formula	system	theory	remark	result
BCl$_{3}$ on an isolated monolayer of WSe$_{2}$	undissociated, 0.66 molecules/nm²	r²SCAN+rVV10	-	Bader net charge on the adsorbed molecule or its fragments -0.02 e; ΔE$_{vac}$ on adsorption 0.00 eV
amorphous Si3N4 with 4.3 NH2 and 4.3 NH per nm², carrying the product of N-H* + Ru(C6H6)(chd) → N-Ru(C6H6)(chd·H)*	reaction Ru(C6H6)(chd·H)* + H2 → Ru(chd·H)(H2)* + C6H6 (with the co-reactant's H-H bond parted), 1.16 nm² surface unit cell, gas-phase pressure of 10 Pa	transition-state theory on HSE06-D3(BJ)//r²SCAN+rVV10	not checked against measurements; a lower path may exist; its edge-sharing tetrahedra may be unusually reactive; one patch of a glass that a learned potential made; the precursor's own reaction is doubtful; the slab has a lower form	common logarithm of the net per-site reaction rate in s⁻¹ at 150 °C, competition from other reactions ignored -1.8; common logarithm of the net per-site reaction rate in s⁻¹ at 250 °C, competition from other reactions ignored -0.8; common logarithm of the net per-site reaction rate in s⁻¹ at 350 °C, competition from other reactions ignored -0.2; common logarithm of the net per-site reaction rate in s⁻¹ at 450 °C, competition from other reactions ignored 0.3
SiMe3(NHSiMe3) adsorbed on bare monoclinic HfO2(-111)	undissociated, 0.76 molecules/nm²	RPBE-D3//r²SCAN+rVV10	not checked against measurements; at best metastable, as a reacted form is lower in r2SCAN+rVV10	E$_{slab}$+ads − E$_{slab}$ − E$_{ads}$,free -1.20 eV
low-cristobalite SiO$_{2}$ (101) facet terminated by single silanols at 4.9/nm²	Hf atom (in Cl3GaHHfO2; bonded to O and 3 Cl, and to O of the surface) of the adsorbed product of the step Ga-O-H* + HfCl4 → Ga-O-HfCl3* + HCl (earlier: GaMe3 binds at O-H and loses Me as CH4, then H2O replaces the grafted group's Me with OH, releasing CH4 (twice)), surface coverage 0.61 nm⁻²	PBEsol ΔSCF on r²SCAN+rVV10 geometries	its lab check passed, but had no case like this; its calibration, in a metal, may not carry over; the product may have lower forms; less sure for a transition metal in a compound	Hf 4f7/2 XPS peak position on a binding-energy scale zeroed at the adsorbate-free surface's vacuum level and calibrated with one measured line 22.24 eV